Simulation summary

Calculations on Rh on Sb's site in rhombohedral Sb2Te3 [R-3m] (with the pure elements as reservoirs) with r2SCAN+rVV10 with HSE06 band edges (remark: an unsure finite-size correction; not checked against measurements) yield a formation energy with Fermi level in mid gap of -0.22 eV and a most stable charge with Fermi level in mid gap of 0.00 e.
With HSE06, we obtain for a complex of substitutional magnesium on the gallium site and substitutional sulfur on the oxygen site in beta-Ga2O3 (charge 0, spin 1/2, on the O site with 3 Ga at a mean 1.91 Å and the Ga site with 6 O at a mean 2.00 Å, about C1 symmetry, nucleus: Ga with 4 O at 1.82 to 1.88 Å, 2.89 Å from the atom with the most spin) (remark: this charge is never the stable one; the isotropic part lacks core polarization) an isotropic ⁶⁹Ga hyperfine coupling a of -36.7 MHz and an axial ⁶⁹Ga hyperfine coupling b (A∥ = a + 2b) of -0.93 MHz.
Calculations on a single fluorine atom on a suspended graphene membrane with one six-membered ring removed and the 6 pore-rim atoms replaced by oxygen (where it lands) with RPBE-D3(0) on r2SCAN+rVV10 geometries yield a net spin moment of 1 μB.
Calculations on the removal of one surface atom as GaCl(g) on HCl/GaAs(110) (4.4 molecules nm⁻² adsorbed on the clean surface) (1.35 nm² cell) with RPBE//r2SCAN+rVV10 (remark: not checked against measurements; an upper bound) yield a removal energy (at the easiest site found, with any ligands taken from the surface) of 1.99 eV.
With r2SCAN with HSE06 band edges, we obtain for substitutional tungsten on the aluminum site in tetragonal ordered In0.5Al0.5P [P-4m2] (remark: spin-orbit coupling matters here, and is left out; less sure for a partly filled d or f shell) a transition level above valence band (+1/0) of 1.33 eV, a transition level below conduction band (+1/0) of 0.94 eV, a transition level above valence band (0/-1) of 1.81 eV and a transition level below conduction band (0/-1) of 0.46 eV.
Calculations on gaseous LaCl3(NMe3)⁻ (doublet, anion of: trichloro(trimethylamine)lanthanum) with ωB97X-D3(BJ) yield a shortest La-Cl distance (center to ligand) of 2.686 Å, a longest La-Cl distance (center to ligand) of 2.712 Å, a La-N distance of 2.795 Å, a smallest Cl-La-Cl angle of 105 degrees, a largest Cl-La-Cl angle of 123 degrees and a smallest Cl-La-N angle of 79 degrees.
Calculations on CH/Rh(100) with rev-vdW-DF2 yield a shortest bond from adsorbate C to surface Rh of 2.09 Å and a C-H bond length within the adsorbate of 1.11 Å.
With r2SCAN molecular dynamics, we obtain for the recoil ejection of SiCl from the surface of H-capped Si0.5Ge0.5(100)-(2×1) surface (one H per dimer atom) in which 4.9 H per nm² have been exchanged for Cl (kick along the outward normal to the group SiCl as a whole, which has 3 Si-Ge bonds to the surface and whose Si lies 2.03 Å below the highest atom, 1.22 nm² cell at 0 K) (remark: not checked against measurements; a weaker kick sends it skimming sideways, and might free it in the end; the threshold for a recoil of one of its atoms alone could be quite different) a threshold recoil energy of 7.66 eV and a ratio of the threshold recoil energy to the frozen-atom removal energy of 1.32.
Calculations on the recoil ejection of SiF from the surface of clean Si(100)-p(2×2) buckled-dimer surface after addition of 1.7 HF per nm² (kick along the outward normal to the group SiF as a whole, which has 3 Si-Si bonds to the surface and whose Si lies 1.50 Å below the highest atom, 1.18 nm² cell at 0 K, one trajectory after a recoil of 8.453 eV) with r2SCAN molecular dynamics yield a kinetic energy of the SiF along the normal (at 101.8 fs) of 1.05 eV, a kinetic energy of the SiF along the normal (at 127.3 fs) of 0.77 eV and a kinetic energy of the SiF along the normal (at 157.3 fs) of 0.60 eV.
Calculations on zinc blende BeO with Zn on 50% of the cation sites (stress-free, one quasi-random Be24Zn24O48 cell) with r²SCAN (remark: not checked against measurements) yield a lattice constant a of 4.173 Å.
With rev-vdW-DF2, we obtain for solid Os(tfac)2(CO)2 (molecular crystal, space group P-1, 2 formula units per primitive cell, hypothetical packing copied from the Ru analogue, an ordered model of a disordered crystal) (remark: this method missed its lab check on differences between like compounds; this functional's sublimation energies depend on the pseudopotentials) a sublimation enthalpy at 298 K of 101.3 kJ/mol.
Calculations on the reaction Ir(EtCp)(CO)2* → Ir(cyclo[C(CHCH3)CHCHCHCH])(CO)2* + H* on Ir(111) precovered with 7.4 O per nm² (1.61 nm² cell) with optB88-vdW//rev-vdW-DF2 (remark: the same calculation in rev-vdW-DF2 missed its lab check on clean surfaces' barriers) yield an activation barrier from the adsorbed reactant of 0.96 eV, an energy of the transition state relative to the gas-phase reactant of -0.95 eV and an energy of the transition state less that on the clean surface, both relative to the gas of 2.04 eV.
Calculations on cubic BeTe [F-43m] (in tension along [111], other stresses relaxed) with r²SCAN yield a distance between the Be-Te neighbours that the load stretches most (at 0% tensile strain) of 2.452 Å, a distance between the Be-Te neighbours that the load stretches most (at 1% tensile strain) of 2.469 Å, a distance between the Be-Te neighbours that the load stretches most (at 2.5% tensile strain) of 2.495 Å, a distance between the Be-Te neighbours that the load stretches most (at 5% tensile strain) of 2.545 Å, a distance between the Be-Te neighbours that the load stretches most (at 7.5% tensile strain) of 2.605 Å and a distance between the Be-Te neighbours that the load stretches most (at 10% tensile strain) of 2.679 Å.
With r²SCAN, we obtain for an B atom inserted into amorphous Ru46W28N26 (relaxed from the largest voids, mean over sites) (remark: this method missed its lab check; a learned potential made the glass; single hops understate the barrier to diffusion) a barrier of the easiest single hop of 1.11 eV and a solution energy at the easiest hop's saddle (against bulk B) of 0.40 eV.
Calculations on an excess chlorine atom in a-Ru72B28 (mean over cells) with r²SCAN (remark: not checked against measurements; a most stable site has a host atom moved to another place, and a lower one may have been missed; a site's energy may be too low, if the glass itself settled; a cell of the glass isn't fully settled; a learned potential made the glass) yield a zero-point correction to the solution energy at the most stable site (from Cl2 gas) of 0.04 eV.
With HSE06 ΔSCF on r2SCAN+rVV10 geometries, we obtain for a surface Al atom (bonded to 3 N, and to O of the adsorbate; 1.9 Å below the adsorbate-free surface's top heavy atom) beside reacted CO2 (turned into CH2NO2 (with NH2 from the slab, on Al)) on (3NH2 + NH3)/AlN(0001) with one adsorbate on each top-layer Al (coverage 1.00 per nm²) (remark: its lab check passed, but had no case like this; the slab has an unscreened polarization field; the slab's own field lowers the top's lines by roughly 0.55 eV against the substrate's; its calibration, in a metal, may not carry over; other products may be lower) a core-level Al 2p3/2 binding energy (from the vacuum level of the adsorbate-free surface, calibrated to one measured line) of 77.56 eV.
Calculations on gaseous GaMe2(PH3) (name: dimethyl(phosphine)gallium) with PBE0-D3(BJ)//ωB97X-D3(BJ) (remark: not checked against measurements) yield an adiabatic electron affinity (the anion is in loosely held pieces) of 0.71 eV and an anion vertical detachment energy (the anion is in loosely held pieces) of 1.34 eV.
With B3LYP-D4/C-PCM, we obtain for the second transition state in the aqueous cleavage of the Si-H bond of Si(OH)3-H by water (helped by H3PO4) (3 further explicit waters, etchant at 1 mol/L, associative path; at this point: Si-H breaks and 4 H transfers) a Si-H distance (bond to the leaving group) of 1.737 Å and a magnitude of the imaginary frequency of 963 cm-1.
With r2SCAN+rVV10//rev-vdW-DF2, we obtain for adsorbed layer of N atoms on Si/Ti-terminated Ti5Si3(0001) (1.44 nm² cell) (remark: not checked against measurements; run without spin, with rev-vdW-DF2's change with spin added) a mean formation energy per adsorbate (2.1 per nm², against N2(g)) of -4.50 eV and a mean formation energy per adsorbate (4.2 per nm², against N2(g)) of -3.17 eV.
With RPBE//rev-vdW-DF2, we obtain for the reaction Mo(CH2CHCH2)Cp(CO)2* + H* → MoCp(CO)2* + CH3CHCH2* on Mo(321) precovered with 10.8 H per nm² (1.67 nm² cell) (remark: the clean surface's value is doubtful; the barrier may be too low, as DFT didn't follow the whole path; the clean surface was searched harder than the layer; the clean surface's cell may differ in width; it binds differently on the clean surface; the top lies below the separated reactants or products) an energy of the transition state less that on the clean surface, both relative to the gas of 2.52 eV.
Calculations on the polar Pca2₁ phase of ZrO2 with 6.25 cat.% Sn ((111) film at -2% biaxial strain, one quasi-random Zr30Sn2O64 cell, uniform polarization reversal with the polar and spacer layers swapping roles) with r²SCAN (remark: the same calculation in r2SCAN+rVV10 missed its lab check; real films switch at far lower fields) yield an intrinsic coercive field from the path's steepest slope (forward) of 7.6 MV/cm and an intrinsic coercive field from the path's steepest slope (backward) of 7.6 MV/cm.
With r2SCAN on r2SCAN+rVV10 geometries, we obtain for a C atom (bonded to 3 H and Al; C-Al 1.98 Å) of intact adsorbed AlMe3 on clean m-HfO2(001) (coverage 0.95 per nm²) (remark: the surface is metastable, as it has a lower form; at best metastable, as a reacted form is lower) a Bader charge of C (ground state) of -0.67 e, a Bader charge of C (with the core hole, counting its charge) of -1.36 e and an adsorbate's gain of Bader electrons with the core hole (which overstates the charge transfer) of 0.12.
Calculations on substitutional zirconium on the indium site in rhombohedral ZnInGaO4 [R3m] (ordered model, charge +1) with r2SCAN + T-matrix (remark: not checked against measurements; the defect's scattering is probably a little low; a charged defect's resonance can depend on the cell's size; the change in the bonds probably reaches beyond the atoms calculated; the real, disordered material conducts heat much less well) yield a lowest resonant phonon-scattering frequency (sharp or broad, from the scattering phase shifts) of 2.3 THz.
Calculations on a complex of substitutional scandium on the gallium site and a native nitrogen interstitial in alpha-GaN (charge 0, C1 but nearly Cs symmetry, local vibrational mode: the highest of 3, mainly a stretch of N-N) with r²SCAN yield a harmonic wavenumber of 1289 cm-1, a harmonic wavenumber (¹⁵N in place of ¹⁴N at the defect's N) of 1263 cm-1 and a harmonic wavenumber (¹⁵N in place of ¹⁴N at an N 1.34 Å from the defect's N) of 1271 cm-1.
Calculations on an O atom (bonded to 3 In and 2 Zn; 2.73 Å from the defect) at interstitial H (charge -1; as H on metal; nearest metals Ga at 1.6 Å, In at 2.0 Å, In at 3.1 Å, In at 3.3 Å and In at 3.4 Å) in amorphous In-Ga-Zn oxide (In:Ga:Zn = 4:1:1) with r²SCAN (remark: not checked against measurements; a learned potential made the glass; usually not the lowest form at this charge; includes a lasting rearrangement of the glass; without the cell's charged background, about 0.2 eV higher per unit of positive charge; with the core hole its sign may differ) yield an initial-state O 1s binding-energy shift (relative to its element's mean in the defect-free film) of 0.06 eV and an initial-state O 1s binding-energy shift (relative to the same atom without the defect) of 0.11 eV.
Calculations on an intact Hf–O bond close to the HfO2/Ge(001) interface (1.8 Å into the amorphous HfO2 from interface 1, the upper (001) face of Ge against HfO2, total charge 0, reaction: among the atoms of Hf-O + H2O, a step that breaks Ge-Ge, O-Hf, O-Hf, Hf-O and O-H and forms Ge-O, Hf-O, Hf-O and O-H) with HISS (remark: one path at one site in one model; an end point may not be fully relaxed; the path dips below its start; not checked against measurements) yield a reaction energy (final less initial state) of -0.94 eV.
Calculations on Ar_i diffusion in tetragonal TiAlN2 [I4_1/amd] (at rest Ar takes a site of N and pushes that atom out, at the highest saddle for diffusion in three dimensions, Ar next to 2 Al and 4 N and 2 Ti, host N displaced off the lattice sites) with r²SCAN yield a Bader charge of Ar of -0.34 e and a Bader volume of Ar of 12.7 Å³.
Calculations on interstitial K in wurtzite CdS [P63mc] with DD-RSH-CAM + a hydrogenic model with r2SCAN's band mass (remark: a lower state may be missing; this method missed its lab check) yield a transition level above valence band (+1/0) of 2.78 eV and a transition level below conduction band (+1/0) of 0.03 eV.
Calculations on the third transition state in the aqueous cleavage of the Si-N bond of Si(NH2)2(OH)-NHSiH3 (a cluster model of silicon nitride) by H3PO4 (3 further explicit waters, etchant at 1 mol/L, associative path; at this point: Si-O forms) with B3LYP-D4/C-PCM yield a Si-N distance (bond to the leaving group) of 1.761 Å, a magnitude of the imaginary frequency of 158 cm-1, a Si-O distance (forming bond) of 2.273 Å and an angle between the forming bond and the bond to the leaving group of 167 degrees.
Calculations on Os on Si's site in β-Si3N4 [P63/m] (charge +1, spin 1/2, about Cs symmetry, nucleus: N with 2 Si at 1.73 to 1.75 Å and 1 Os at 1.88 Å, 1.88 Å from the atom with the most spin, mean of 2 alike) with r2SCAN on HSE06 geometries (remark: the sign means little, as η is near 1) yield a quadrupole coupling eQVzz/h of ¹⁴N of -1.52 MHz.
With HSE06 on r2SCAN geometries, we obtain for an O atom (bonded to 1 Ga and 2 Zn at 1.83 to 1.97 Å) in amorphous Ga-Zn oxide (Ga:Zn = 1:2) (defect-free, quenched sample 5) (remark: such values missed their lab check; a learned potential made the glass; the sign means little, as η is near 1) a quadrupole coupling C_Q of ¹⁷O of 4.36 MHz.
With rev-vdW-DF2, we obtain for the band of the bend of CH bonded to two C and O (2 modes per cell) at the reacting site after the step O-HfCl3* + iPrOH → O-HfCl2(OiPr)* + HCl (earlier: HfCl4 binds at O-H and loses Cl as HCl) on α-cristobalite SiO2(101) with a single-silanol density of 4.9 nm⁻² (1.6 nm² cell) (remark: such values missed their lab check in r2SCAN+rVV10; the product may have lower forms) a harmonic wavenumber (intensity-weighted mean) of 1313 cm-1.